Calculated properties

Q: What does r2SCAN+rVV10 give for KSe3 (space group #5)?
A: The second-order elastic constant C44 is 3.4 GPa, the second-order elastic constant C55 is 8.0 GPa, the second-order elastic constant C66 is 2.8 GPa, the second-order elastic constant C15 is -7.9 GPa, the second-order elastic constant C25 is -1.4 GPa and the second-order elastic constant C35 is -3.4 GPa.

Q: What does r2SCAN+rVV10 give for C9H9Cl3 (space group P-1)?
A: The second-order elastic constant C44 is 11.2 GPa, the second-order elastic constant C55 is 6.1 GPa, the second-order elastic constant C66 is 2.3 GPa, the second-order elastic constant C14 is -0.8 GPa, the second-order elastic constant C15 is 3.4 GPa and the second-order elastic constant C16 is 0.8 GPa.

Q: What does r2SCAN+rVV10 give for K3Cu3Ta2S8 (space group #15)?
A: The second-order elastic constant C44 is 6.6 GPa, the second-order elastic constant C55 is 6.3 GPa, the second-order elastic constant C66 is 11.8 GPa, the second-order elastic constant C15 is -4.8 GPa, the second-order elastic constant C25 is -4.5 GPa and the second-order elastic constant C35 is -3.3 GPa.

Task: estimate the r2SCAN+U result for BaCo(SeO3)2 (space group #15).
Answer: second-order elastic constant C11 54.2 GPa, second-order elastic constant C12 31.7 GPa, second-order elastic constant C13 32.8 GPa, second-order elastic constant C22 105 GPa, second-order elastic constant C23 51.4 GPa and second-order elastic constant C33 102 GPa